Simulation summary

An In atom (neighbours O at 2.06, 2.16 and 2.20 Å; H at 1.70 Å; nearest metal Zn at 3.02 Å; 1.7 Å from the defect) at an O vacancy holding two H (charge 0; as two H on metals; the missing O was bonded to 3 In and 1 Ga; nearest metals Ga at 1.8 Å, In at 2.3 Å, In at 2.7 Å, In at 2.7 Å and In at 3.4 Å) in amorphous In-Ga-Zn oxide (In:Ga:Zn = 3:1:1) was studied in LAK on r2SCAN geometries (remark: such values missed their lab check, which had only other elements; a learned potential made the glass), where its ¹¹⁵In quadrupolar coupling constant C_Q equals -363 MHz and its asymmetry parameter η of the electric field gradient tensor equals 0.28.
Triethylaluminium adsorbed on a full inhibitor layer of (dimethylamino)trimethylsilane (bound by SiMe3(NMe2) + H* → SiC3H9* + C2H7N; 2.8 per nm²) on amorphous SiO2 with 4.1 OH per nm² (1.45 nm² cell, gas at 10 Pa) was studied in transition-state theory on HSE06-D3(BJ)//r2SCAN+rVV10 (remark: not checked against measurements; one patch of a glass that a learned potential made; the slab has a lower form; with estimated vibrations), where its log10(θ) at adsorption-desorption equilibrium for the intact molecule, 250 °C, reactions ignored equals -7.0.
the TaN(101̄1) surface reaction Ta(NH₃)Cl₂* → Ta(NH₂)Cl₂* + H* (ε phase, N-terminated slab) was studied in harmonic transition-state theory on rev-vdW-DF2 (remark: this method missed its lab check on barriers), where its log10 of the forward rate coefficient in s⁻¹ at 200 °C equals 6.5, its log10 of the forward rate coefficient in s⁻¹ at 300 °C equals 7.5, its log10 of the forward rate coefficient in s⁻¹ at 400 °C equals 8.2 and its log₁₀(k_−1/s⁻¹), reverse step, per site with θ = 1 for each reacting adsorbate, T = 300 °C equals -4.8.
Within hybrid DFT (HSE06), the Ni_{Ge} defect in diamond-cubic germanium (space group Fd3̄m) (net spin 1 μB at charge -1 and 2 μB at charge -2) (remark: the spin is unsure; such barriers missed their lab check, and real ones can be far lower) is found to have a ΔEb for electron capture, q = -1 (classical, from potential energy curves along the configuration coordinate) of 0.43 eV, a Marcus electron-capture barrier, q = -1 of 0.48 eV and an activation barrier for capture of a hole at charge -2, Marcus model of 0.33 eV.
Within transition-state theory on rev-vdW-DF2//r2SCAN+rVV10, the reaction O-H* + Mo(MeCp)(CO)2(NO) → O-Mo(CO)2(NO)* + MeCpH (Mo(MeCp)(CO)2(NO) = dicarbonyl(methylcyclopentadienyl)(nitrosyl)molybdenum) at a full inhibitor layer of bis(dimethylamino)dimethylsilane (bound by SiMe2(NMe2)2 + H* → SiC4H12N* + C2H7N; 1.8 per nm²), less one molecule per cell, on amorphous Al2O3 with 7.2 OH per nm² (1.11 nm² cell, gas at 10 Pa) (remark: not checked against measurements; one patch of a glass that a learned potential made; the slab has a lower form; with estimated vibrations) is found to have a log10(k/s⁻¹) from the adsorbed state at 250 °C of -1.1.
Within r2SCAN with half a core hole, an O atom (of a hydroxyl; neighbours Ga at 1.88 Å (which has 4 O), Zn at 2.09 Å (5 O), Zn at 2.25 Å (5 O); H at 0.974 Å; 0.97 Å from the defect) at interstitial H (charge +1; as a hydroxyl; nearest metals Ga at 2.4 Å, Zn at 2.5 Å, Zn at 2.7 Å, Zn at 2.8 Å and Ga at 3.0 Å) in amorphous InGaZnO₄ (1 eV broadening, energy scale calibrated to ZnO's measured peak) (remark: such values missed their lab check; a learned potential made the glass) is found to have an oxygen K-edge photoabsorption onset (defined by σ reaching 0.25 Mb) of 534.43 eV, a center of gravity of the O K-edge absorption from 528 to 548 eV of 540.23 eV, an energy position of peak 1 of 2 in the O K-edge X-ray absorption near-edge structure of 537.9 eV and an absorption peak position E_peak at the O K edge (peak 2 of 2) of 546.9 eV.
Within DFT (r2SCAN), interstitial hydrogen close to the interface between pseudomorphic Al₀.₂₅Ga₀.₇₅N and GaN(0001) (5.3 Å into the GaN from interface 1, the Ga face, (0001), of GaN against Al0.25Ga0.75N, bonded to 1 N at charge +1, bonded to 3 Ga at charge -1) (remark: one site in one model; the same calculation in HSE06 missed its lab check) is found to have a U_eff = E(q+1) + E(q−1) − 2E(q) at q = 0 of -1.54 eV.
breakdown of CHCCCHO already adsorbed on molybdenum (110) into CCCHO* and CH* was studied in RPBE//rev-vdW-DF2, where its activation energy from the adsorbed reactant equals 0.72 eV.